Simulation summary

Task: estimate the r²SCAN+rVV10 result for ThS$_{3}$ in Cmcm, no. 63.
Answer: volume 26.4 Å³/atom

Task: estimate the r²SCAN+U result for Cr(PO4)F in C2/c.
Answer: magnetisation 0.29 T

Task: estimate the DFT-r2SCAN result for HfRuGa$_{5}$ in P4/mmm, no. 123.
Answer: electrons per atom (filled shells, Hf 5d) 3.3, band centre from the Fermi level (filled shells, Hf 5d) -3.09 eV, electrons per atom (filled shells, Ru 4d) 7.6, band centre from the Fermi level (filled shells, Ru 4d) -2.68 eV, electrons per atom (filled shells, Ga 4s) 1.0 and band centre from the Fermi level (filled shells, Ga 4s) -7.05 eV

Task: estimate the DFT-r2SCAN result for CaBi$_{2}$NpO$_{8}$ in Cmmm, no. 65.
Answer: field gradient Vzz (Ca) 3.89 ×10²¹ V/m², field gradient's asymmetry (Ca) 0.53, quadrupole coupling size (Ca) 3.84 MHz, highest NQR line (Ca) 0.798 MHz, field gradient Vzz (Bi) -24.4 ×10²¹ V/m² and field gradient's asymmetry (Bi) 0.36

Task: estimate the r²SCAN+U result for TlTi$_{2}$F$_{7}$ in Cmmm, no. 65.
Answer: mean electron mass 6.30 m_e

Task: estimate the DFT-r2SCAN result for Hf$_{2}$CrNi in P4/mmm, no. 123.
Answer: reflectance (450 nm) 46 %, reflectance (550 nm) 48 %, reflectance (633 nm) 52 % and reflectance (650 nm) 51 %

Q: What does DFT-r2SCAN give for V2Ni3B2 in Cmmm?
A: The electrons per atom (filled shells, V 3d) is 3.9, the band centre from the Fermi level (filled shells, V 3d) is -2.76 eV, the electrons per atom (filled shells, Ni 3d) is 8.8, the band centre from the Fermi level (filled shells, Ni 3d) is -2.06 eV, the electrons per atom (filled shells, B 2p) is 2.7 and the band centre from the Fermi level (filled shells, B 2p) is -5.04 eV.

Task: estimate the DFT-r2SCAN result for La$_{4}$Ni$_{2}$Pd in Cc, no. 9.
Answer: states at the Fermi level per eV per atom of its element (La 5d) 0.89, states at the Fermi level per eV per atom of its element (La 4f) 0.091, states at the Fermi level per eV per atom of its element (Ni 3d) 0.25 and states at the Fermi level per eV per atom of its element (Pd 4d) 0.13

Q: What does DFT-r2SCAN give for SrAlSi in P6$_{3}$/mmc, no. 194?
A: The mean Bader basin volume (Sr) is 20.4 Å³, the mean Bader basin volume (Al) is 15.3 Å³ and the mean Bader basin volume (Si) is 39.1 Å³.

Q: What does r²SCAN+U give for Ag5Co3F12 in P-62m?
A: The elastic constant (C11) is 85.7 GPa, the elastic constant (C12) is 55.5 GPa, the elastic constant (C13) is 55.4 GPa, the elastic constant (C33) is 109 GPa and the elastic constant (C44) is 19.1 GPa.

Q: What does DFT-r2SCAN give for MgPt4Al3 in Pmma?
A: The interband ε2 (3 eV) is 9.3 and the interband ε2 (5 eV) is 6.2.

Task: estimate the r²SCAN+U result for Mn$_{3}$TiO$_{8}$ in P6$_{3}$mc, no. 186.
Answer: hole mass (in the ab plane) 3.2 m_e and hole mass (along c) 2.6 m_e